Calculated properties

Formula  System  Method  Remark  Energy of the transition state less that on the clean surface, both relative to the gas [eV]
decomposition of surface-bound RhH(CO)4 to surface-bound Rh(CO)4 and H on Rh(111) with 6.0 coadsorbed NH per nm²  1.01 nm² cell  r²SCAN+rVV10//rev-vdW-DF2  the same calculation in rev-vdW-DF2 missed its lab check on clean surfaces' barriers; the layer rearranges into a higher form than its reference, and a lower one may exist; the slab's lower magnetic state isn't used; the clean surface's value is doubtful; the top lies below the separated reactants or products  0.73
reaction Mo(CH2CHCH2)Cp(CO)2* → Mo(cyclo[CCHCHCHCH])(CH2CHCH2)(CO)2* + H* on Mo(321) precovered with 1.8 (Cp) per nm²  1.67 nm² cell  rev-vdW-DF2  this method missed its lab check on clean surfaces' barriers; the clean surface was searched harder than the layer  0.56